DFT results

- BaMgAu2, (11-20) film, about 14 Å thick (on the ordered crystal's own axes), with Ag for the outermost Au: r2SCAN electron work function 3.12 eV